- LaCO in C2/m: r²SCAN magnetic moment per atom 0.00 μB/atom
- MgMoO4 in Imm2: GGA-PBE magnetic moment per atom 0.00 μB/atom
- Ho2NiPt7 in Pm: r²SCAN (remark: 4f moments left out) maximum on-site magnetic moment 0.91 Bohr magnetons, spontaneous magnetization 0.00 T, magnitude of the spin polarisation of the Fermi-level density of states 0.0 %, energy of the lowest non-ferromagnetic order relative to the ferromagnetic state -15 meV per magnetic atom
- KAu3O2 in P-3m1: rev-vdW-DF2 magnetic moment per atom 0.00 μB/atom
- LuNpF8 in P422: r²SCAN crystal density 7.49 g cm⁻³, ΔE vs. competing phases 48 meV atom⁻¹, E_coh per atom 5.43 eV/atom
- CaB3C in P4/mbm: r²SCAN cell volume per atom 9.4 Å3/atom
- Ba3FeRuO7 in I4mm: r²SCAN maximum on-site magnetic moment 3.68 Bohr magnetons, spontaneous magnetization 0.00 T, magnitude of the spin polarisation of the Fermi-level density of states 0.0 %, energy of the lowest non-ferromagnetic order relative to the ferromagnetic state -11 meV per magnetic atom
- CaFeAs2 in P21/m: r²SCAN magnetic moment per atom 0.00 μB/atom
- CrO in P4/mbm, transition: Néel: r2SCAN linear response Weiss constant θ from linear-response Jij -1075 K
- Co2GeO4 in Fd-3m: r2SCAN+U+rVV10 crystal density 5.89 g cm⁻³, ΔE vs. competing phases -15 meV atom⁻¹
- ScMoF6 in P4/mmm: GGA-PBE crystal density 3.11 g cm⁻³, ΔE vs. competing phases 7 meV atom⁻¹, E_coh per atom 5.27 eV/atom
- Hf9Re3PtSi in P6_3/mmc: DFT-LDA crystal density 15.31 g cm⁻³, density of states at the Fermi level 0.52 per eV per atom
- CaAg2O2 in P41212: HSE formation energy from the elements -1.22 eV/atom
- LuMgNi4 in F-43m: r²SCAN crystal density 8.87 g cm⁻³, ΔE vs. competing phases -48 meV atom⁻¹, E_coh per atom 4.48 eV/atom, density of states at the Fermi level 0.69 per eV per atom
- PdCuSn in P6_3/mmc, compare: mixture: RPBE V0 (RPBE) 17.33 Å3/atom, formation energy computed using the RPBE functional -0.190 eV/atom
- VIBr in Pna2_1: r²SCAN crystal density 5.04 g cm⁻³, E_coh per atom 3.39 eV/atom
- BaAg2CuV2O8 in P-1: r²SCAN (remark: the magnetic order is undecided) maximum on-site magnetic moment 0.68 Bohr magnetons, spontaneous magnetization 0.00 T, energy of the lowest non-ferromagnetic order relative to the ferromagnetic state 0.0 meV per magnetic atom
- Ba2CrOsO6 in P6_3mc: r2SCAN+U crystal density 7.53 g cm⁻³, ΔE vs. competing phases -39 meV atom⁻¹
- Pd5AuBi4 in Pmm2, no spin: r²SCAN crystal density 12.51 g cm⁻³, E_coh per atom 3.49 eV/atom, density of states at the Fermi level 0.402 per eV per atom
- La13Sm3Mg4Cu4 in R3m: GGA-PBEsol (remark: 4f moments left out) magnetic moment per atom 0.00 μB/atom
- LuBe2Si2 in I4/mmm: r²SCAN crystal density 5.84 g cm⁻³, E_coh per atom 4.52 eV/atom, density of states at the Fermi level 0.31 per eV per atom
- BiBO3 in R-3c: r2SCAN+D4 formation energy from the elements -2.00 eV/atom
- AgFeO(SO4) in C2/c: r²SCAN magnetic moment per atom 0.00 μB/atom
- Li3PS4 in Pnma: DD-r2SCANH Eg^dir − Eg (DD-r2SCANH) 0.10 eV